First-principles data

compound & space group & system & functional & remark & result \\
\hline
(10-10) Co2 Mo1 surface & P63/mmc & t_film = 12.0 Å & hybrid DFT (HSE06) & doubtful: it includes the strain energy of another functional's geometry & surface formation energy -1.46 J m⁻² \\
dolomite-type BaB2SnO6 & - & indium-for-tin substitution (In_Sn), on 1 of 4 sublattice sites & DFT (PBEsol) & - & net spin magnetic moment per cell 0.999 μ_B; largest local magnetic moment (spin contribution) 0.075 μ_B \\
Ag3 As2 O8 & P-1 & neutral interstitial lithium (Li_i), 26-atom cell, chemical potentials of the pure elements & DFT-LDA & doubtful: it includes the strain energy of another functional's geometry & ΔE_f -4.02 eV \\
Ir1 Mg1 Rh1 Ti1 & F-43m & neutral magnesium antisite on the iridium site (Mg_Ir), cell size N_atoms = 32 & DFT (r2SCAN) & - & average DOS within approximately ±0.4 eV of the Fermi level 0.280 states/eV per atom \\
Hg2 Mg1 Se5 Zn2 & I-4m2 & copper-for-zinc substitution (Cu_Zn), on 1 of 10 sublattice sites & DFT (r2SCAN) & - & lattice constant a 4.184 Å; cell length c 29.60 Å; mean dopant-site bond length (CN = 4) 2.428 Å; volume change per atom -0.374 % \\
Al1 C3 Mo2 Nb2 & P63/mmc & phosphorus-for-carbon substitution (P_C) (next to 3 Mo and 3 Nb), 16.7% P substitution & rSCAN & - & average DOS within approximately ±0.4 eV of the Fermi level 0.518 states/eV per atom \\
RhIn2S4 & Imma & Cl substituting for S (next to 3 In and 1 Rh), 1 in 16 & DFT (PBEsol) & - & average DOS within approximately ±0.4 eV of the Fermi level 0.223 states/eV per atom \\
Cu1 O3 Sr2 & Immm & chlorine-for-oxygen substitution (Cl_O) (next to 2 Cu), on 1 of 15 sublattice sites & BLYP & doubtful: it includes the strain energy of another functional's geometry & substitution energy E_sub 2.26 eV \\
Mg2 Ni1 Rh1 Sb2 & C2/c & silicon-for-antimony substitution (Si_Sb), on 1 of 8 sublattice sites & MACE-MPA-0 (machine-learned potential) & - & substitution energy E_sub -0.05 eV \\
CsRb4Br5 & Immm & (100) surface, 9.8 Å film & hybrid DFT (HSE06) & - & theoretical energy band gap 4.83 eV \\
H4 Ti2 Zr1 & Fd-3m & - & DFT (PBEsol) & - & theoretical E_gap (HOMO-LUMO) 0.031 eV \\
Ag4 Hg2 S3 Se1 Sn2 Te4 & Cm & - & DFT (PBEsol) & - & ΔE_f -0.14 eV atom⁻¹ \\
(100) Ag1 Co2 Cu1 surface & I4/mmm & t_film = 3.6 Å & DFT (r2SCAN) & - & theoretical energy band gap 0.00 eV \\
PbO2 & - & (010) film, about 15 Å thick & HSE12+SOC & - & theoretical energy band gap 1.33 eV \\
Ni1 P1 S1 & Pca21 & neutral missing nickel atom (v_Ni), cell size N_atoms = 24 & rMS-RPBEl & - & average DOS within approximately ±0.4 eV of the Fermi level 0.446 states/eV per atom \\
P1 Ru1 S1 & P21/c & - & GW (G0W0@r2SCAN) & - & theoretical energy band gap 1.12 eV \\